LaIr4Se8 (R-3m) by PBEsol -> density of electronic states g(E) within roughly 0.4 eV on either side of the Fermi level 0.417 states/eV per atom
CmO2 (Fm-3m), F substitutional on O (F_O), 1 in 16 by HSE06 -> total spin moment per cell 49 μ_B, largest local magnetic moment (spin contribution) 6.246 μ_B
V2ZnN(10-10) surface (P63/mmc), 5.0 Å film by PBEsol -> WF 4.09 eV
6R-TaSe2 (R3m), As substituting for Se (site 1 of 4), 1 in 16 by rVV10 (remark: doubtful: the cells may differ in a second way, such as a distortion that only some of them made, so their differences needn't come from the stated change) -> density of electronic states g(E) within roughly 0.4 eV on either side of the Fermi level 0.576 states/eV per atom
Ni2SiO4 (Fd-3m), Li substitutional on Ni (Li_Ni), 1 in 8 by r²SCAN+rVV10 -> total spin moment per cell 13.06 μ_B, largest local magnetic moment (spin contribution) 1.638 μ_B
Al3B5P5As3 (P3m1) by HISS -> theoretical widest DOS gap near the Fermi level EF 0.602 eV, theoretical energy gap between occupied and unoccupied states 0.602 eV
InAt3 (C2/m), Mg substitutional on In (Mg_In), 1 in 8 by HSE06+D3(BJ) -> theoretical widest DOS gap near the Fermi level EF 1.374 eV, theoretical energy gap between occupied and unoccupied states 0.000 eV
ZrTi2N3 (P-3m1), Bi substitutional on Zr (Bi_Zr), 1 in 8 by mBEEF (remark: doubtful: it includes the strain energy of another functional's geometry) -> substitution energy 8.22 eV
CdZn3Se2Te2 (P3m1), (11-20) surface, 4.2 Å film by HISS -> theoretical bandgap 3.75 eV
InAlCl6, S substitutional on Cl (S_Cl) in a sheet, 1 in 24 by r2SCAN -> theoretical energy gap between occupied and unoccupied states 1.542 eV
W2S5O (C2/m) by PBEsol -> heat of formation -0.40 eV per atom
Zn3As2O8 (P-1) by PBEsol+U -> polycrystalline transverse sound velocity 2.528 km/s, Debye characteristic temperature from elastic data 365.9 K
alpha-RhBi2(0 0 1) surface, 12.3 Å film by PBEsol -> theoretical bandgap 0.00 eV [measured: bulk RhBi2 (phase not stated): band gap 0 eV (a metal, no gap)]
CaLaAg4Si4 (P4/mmm), Ge substitutional on Si (Ge_Si) (site 1 of 2), 1 in 16 by r²SCAN+SOC -> density of electronic states g(E) within roughly 0.4 eV on either side of the Fermi level 0.267 states/eV per atom
ScZrN2(1 1 0) surface (P4/mmm), 11.3 Å film by r²SCAN+SOC -> surface energy 1.58 J/m2
Rb2PtAs2 (Cmcm) by HSE06 -> theoretical bandgap 1.32 eV